calcium palladium silicide (CaPd4Si4) (P4_2/nmc) / r²SCAN / Pd 4d PDOS per atom integrated over occupied states 9.3 / normalized first moment of the occupied Pd 4d projected density of states about EF -4.29 eV / Si 3p PDOS per atom integrated over occupied states 3.0 / normalized first moment of the occupied Si 3p projected density of states about EF -4.16 eV
barium nickel copper silicide (BaNiCuSi) (P-3m1) / r²SCAN / Ba 5p PDOS per atom integrated over occupied states 6.0 / normalized first moment of the occupied Ba 5p projected density of states about EF -14.00 eV / Ni 3d PDOS per atom integrated over occupied states 9.0 / normalized first moment of the occupied Ni 3d projected density of states about EF -1.83 eV / Cu 3d PDOS per atom integrated over occupied states 9.8 / normalized first moment of the occupied Cu 3d projected density of states about EF -3.55 eV
Zr-Cu-Zn-Al compound ZrCu4ZnAl2 (R-3m) / r²SCAN / Al 3p PDOS per atom integrated over occupied states 2.9 / normalized first moment of the occupied Al 3p projected density of states about EF -3.33 eV
spinel Co2S4Zn / r²SCAN / Zn 3d PDOS per atom integrated over occupied states 10 / centre of gravity of the occupied Zn 3d states with respect to the top of the valence band -6.91 eV / Co 3d PDOS per atom integrated over occupied states 7.6 / centre of gravity of the occupied Co 3d states with respect to the top of the valence band -1.67 eV / S 3p PDOS per atom integrated over occupied states 4.7 / centre of gravity of the occupied S 3p states with respect to the top of the valence band -3.59 eV
rock-salt TmAs (Fm-3m) / r²SCAN / Tm 5d PDOS per atom integrated over occupied states 2.0 / As 4s PDOS per atom integrated over occupied states 1.5 / normalized first moment of the occupied As 4s projected density of states about EF -10.54 eV / As 4p PDOS per atom integrated over occupied states 4.0 / normalized first moment of the occupied As 4p projected density of states about EF -2.44 eV
HfZrMnFe (F-43m) / r²SCAN / Fe 3d PDOS per atom integrated over occupied states 6.8 / normalized first moment of the occupied Fe 3d projected density of states about EF -2.04 eV
C8H7N3 (P2_1/c) / r2SCAN+rVV10 / C 2p PDOS per atom integrated over occupied states 2.7 / centre of gravity of the occupied C 2p states with respect to the top of the valence band -4.92 eV / H 1s PDOS per atom integrated over occupied states 0.6 / centre of gravity of the occupied H 1s states with respect to the top of the valence band -6.41 eV / N 2p PDOS per atom integrated over occupied states 4.0 / centre of gravity of the occupied N 2p states with respect to the top of the valence band -3.87 eV
rubidium copper telluride (Rb3CuTe2) (R-3c) / r2SCAN+rVV10 / Rb 4p PDOS per atom integrated over occupied states 6.0 / centre of gravity of the occupied Rb 4p states with respect to the top of the valence band -11.11 eV / Cu 3d PDOS per atom integrated over occupied states 9.8 / centre of gravity of the occupied Cu 3d states with respect to the top of the valence band -1.24 eV / Te 5s PDOS per atom integrated over occupied states 1.8 / centre of gravity of the occupied Te 5s states with respect to the top of the valence band -9.53 eV
tantalum platinum carbide (Ta4PtC2) (Cmcm) / r²SCAN / Ta 5d PDOS per atom integrated over occupied states 3.8 / normalized first moment of the occupied Ta 5d projected density of states about EF -3.56 eV / Pt 5d PDOS per atom integrated over occupied states 8.8 / normalized first moment of the occupied Pt 5d projected density of states about EF -4.53 eV / C 2p PDOS per atom integrated over occupied states 3.3 / normalized first moment of the occupied C 2p projected density of states about EF -4.83 eV
sodium tantalum oxide (NaTa3O8) (Ibam) / r²SCAN / Ta 5d PDOS per atom integrated over occupied states 2.3 / centre of gravity of the occupied Ta 5d states with respect to the top of the valence band -3.87 eV / O 2p PDOS per atom integrated over occupied states 4.9 / centre of gravity of the occupied O 2p states with respect to the top of the valence band -2.53 eV
gold tin telluride (Au2SnTe3) (C2/m) / r2SCAN+rVV10 / Au 5d PDOS per atom integrated over occupied states 9.7 / normalized first moment of the occupied Au 5d projected density of states about EF -4.48 eV / Sn 5s PDOS per atom integrated over occupied states 1.6 / normalized first moment of the occupied Sn 5s projected density of states about EF -7.28 eV / Sn 5p PDOS per atom integrated over occupied states 2.2 / Te 5s PDOS per atom integrated over occupied states 1.9
Mo-Mn-Zn compound MoMn4Zn (F-43m) / r²SCAN / Mo 4d PDOS per atom integrated over occupied states 5.6 / normalized first moment of the occupied Mo 4d projected density of states about EF -2.49 eV / Mn 3d PDOS per atom integrated over occupied states 5.9 / normalized first moment of the occupied Mn 3d projected density of states about EF -2.47 eV / Zn 3d PDOS per atom integrated over occupied states 9.9 / normalized first moment of the occupied Zn 3d projected density of states about EF -7.35 eV
barium protactinium nitride (Ba2PaN3) (C2/m) / r²SCAN / N 2p PDOS per atom integrated over occupied states 4.2 / centre of gravity of the occupied N 2p states with respect to the top of the valence band -1.48 eV
Pd9AuIn2 (P4/mmm) / r²SCAN / In 5p PDOS per atom integrated over occupied states 1.9 / normalized first moment of the occupied In 5p projected density of states about EF -3.69 eV
lanthanum nickel germanide (La11Ni4Ge6) (C2/m) / r²SCAN / La 5d PDOS per atom integrated over occupied states 2.1 / normalized first moment of the occupied La 5d projected density of states about EF -1.77 eV / La 4f PDOS per atom integrated over occupied states 0.2 / normalized first moment of the occupied La 4f projected density of states about EF -1.32 eV / Ni 3d PDOS per atom integrated over occupied states 8.8 / normalized first moment of the occupied Ni 3d projected density of states about EF -1.81 eV
Al4Ba2F20Na2Sr (P2_1/c) / r²SCAN / Ba 5p PDOS per atom integrated over occupied states 5.9 / centre of gravity of the occupied Ba 5p states with respect to the top of the valence band -8.11 eV / Al 3p PDOS per atom integrated over occupied states 0.5 / centre of gravity of the occupied Al 3p states with respect to the top of the valence band -3.01 eV / F 2p PDOS per atom integrated over occupied states 5.7 / centre of gravity of the occupied F 2p states with respect to the top of the valence band -1.51 eV
C32H20Co2N2O8 (C2/m) / r2SCAN+rVV10 / N 2p PDOS per atom integrated over occupied states 3.2 / centre of gravity of the occupied N 2p states with respect to the top of the valence band -5.51 eV / H 1s PDOS per atom integrated over occupied states 0.7 / centre of gravity of the occupied H 1s states with respect to the top of the valence band -6.84 eV / Co 3d PDOS per atom integrated over occupied states 7.4 / centre of gravity of the occupied Co 3d states with respect to the top of the valence band -0.99 eV
scandium indium antimonide (Sc5In2Sb) (I4/mcm) / r²SCAN / Sc 3d PDOS per atom integrated over occupied states 1.8 / normalized first moment of the occupied Sc 3d projected density of states about EF -1.36 eV / In 5s PDOS per atom integrated over occupied states 1.2 / normalized first moment of the occupied In 5s projected density of states about EF -5.90 eV / In 5p PDOS per atom integrated over occupied states 2.7 / normalized first moment of the occupied In 5p projected density of states about EF -2.00 eV
GdBiO2Br2 (P4mm) / r2SCAN+rVV10 / Bi 6p PDOS per atom integrated over occupied states 1.4 / centre of gravity of the occupied Bi 6p states with respect to the top of the valence band -3.45 eV / O 2p PDOS per atom integrated over occupied states 4.9 / centre of gravity of the occupied O 2p states with respect to the top of the valence band -2.52 eV / Br 4p PDOS per atom integrated over occupied states 5.4 / centre of gravity of the occupied Br 4p states with respect to the top of the valence band -1.56 eV
La-Pd-Al compound La3Pd4Al4 (Immm) / r²SCAN / Al 3p PDOS per atom integrated over occupied states 2.1 / normalized first moment of the occupied Al 3p projected density of states about EF -2.65 eV
Ni-Pt-Au compound Ni2PtAu (Pmmm) / r²SCAN / Ni 3d PDOS per atom integrated over occupied states 8.8 / normalized first moment of the occupied Ni 3d projected density of states about EF -1.83 eV / Pt 5d PDOS per atom integrated over occupied states 9.1 / normalized first moment of the occupied Pt 5d projected density of states about EF -3.59 eV / Au 5d PDOS per atom integrated over occupied states 9.7 / normalized first moment of the occupied Au 5d projected density of states about EF -4.81 eV
Br2F2Os (Cmmm) / r2SCAN+rVV10 / Os 5d PDOS per atom integrated over occupied states 6.0 / centre of gravity of the occupied Os 5d states with respect to the top of the valence band -3.05 eV / Br 4p PDOS per atom integrated over occupied states 5.1 / centre of gravity of the occupied Br 4p states with respect to the top of the valence band -3.21 eV / F 2p PDOS per atom integrated over occupied states 5.5 / centre of gravity of the occupied F 2p states with respect to the top of the valence band -4.55 eV
Hf-Co-Ni-Cu compound HfCoNiCu (Pmmm) / r²SCAN / Cu 3d PDOS per atom integrated over occupied states 9.6 / normalized first moment of the occupied Cu 3d projected density of states about EF -4.05 eV
gallium niobium sulfide (GaNbS2) (P-6m2) / r²SCAN / Ga 4s PDOS per atom integrated over occupied states 1.7 / normalized first moment of the occupied Ga 4s projected density of states about EF -4.76 eV / Ga 4p PDOS per atom integrated over occupied states 1.2 / Nb 4d PDOS per atom integrated over occupied states 4.2 / normalized first moment of the occupied Nb 4d projected density of states about EF -3.36 eV / S 3p PDOS per atom integrated over occupied states 4.4
C9H3BCl4F2N2 (P-1) / r2SCAN+rVV10 / C 2p PDOS per atom integrated over occupied states 2.6 / centre of gravity of the occupied C 2p states with respect to the top of the valence band -5.55 eV / H 1s PDOS per atom integrated over occupied states 0.7 / centre of gravity of the occupied H 1s states with respect to the top of the valence band -6.99 eV / B 2p PDOS per atom integrated over occupied states 1.1 / centre of gravity of the occupied B 2p states with respect to the top of the valence band -7.14 eV
AuI3P (P-1) / r2SCAN+rVV10 / Au 5d PDOS per atom integrated over occupied states 9.4 / centre of gravity of the occupied Au 5d states with respect to the top of the valence band -4.88 eV / P 3p PDOS per atom integrated over occupied states 3.3 / I 5p PDOS per atom integrated over occupied states 5.1 / centre of gravity of the occupied I 5p states with respect to the top of the valence band -2.12 eV
lithium strontium copper nitride (LiSr2CuN2) (P4_2/mnm) / r²SCAN / Cu 3d PDOS per atom integrated over occupied states 9.5 / centre of gravity of the occupied Cu 3d states with respect to the top of the valence band -2.81 eV / N 2p PDOS per atom integrated over occupied states 4.8 / centre of gravity of the occupied N 2p states with respect to the top of the valence band -1.99 eV
lanthanum yttrium carbide (LaYC4) (C2/m) / r²SCAN / C 2p PDOS per atom integrated over occupied states 3.0 / normalized first moment of the occupied C 2p projected density of states about EF -4.75 eV
scandium palladium telluride (Sc2Pd8Te) (P4/mmm) / r²SCAN / Te 5p PDOS per atom integrated over occupied states 4.0 / normalized first moment of the occupied Te 5p projected density of states about EF -4.99 eV
strontium magnesium zinc silicide (Sr2MgZn3Si4) (P-4m2) / r²SCAN / Zn 3d PDOS per atom integrated over occupied states 9.9 / normalized first moment of the occupied Zn 3d projected density of states about EF -7.75 eV / Si 3p PDOS per atom integrated over occupied states 3.8 / normalized first moment of the occupied Si 3p projected density of states about EF -2.71 eV
Sr-Sn-Bi compound Sr2SnBi2 (P4/mbm) / r2SCAN+rVV10 / Sn 5s PDOS per atom integrated over occupied states 1.8 / normalized first moment of the occupied Sn 5s projected density of states about EF -6.82 eV / Sn 5p PDOS per atom integrated over occupied states 2.9 / normalized first moment of the occupied Sn 5p projected density of states about EF -2.17 eV / Bi 6s PDOS per atom integrated over occupied states 1.8 / normalized first moment of the occupied Bi 6s projected density of states about EF -11.22 eV
C6H10N18O4 (P2_1/c) / r2SCAN+rVV10 / C 2p PDOS per atom integrated over occupied states 2.2 / centre of gravity of the occupied C 2p states with respect to the top of the valence band -5.55 eV / H 1s PDOS per atom integrated over occupied states 0.5 / centre of gravity of the occupied H 1s states with respect to the top of the valence band -6.71 eV / O 2p PDOS per atom integrated over occupied states 4.4 / centre of gravity of the occupied O 2p states with respect to the top of the valence band -3.39 eV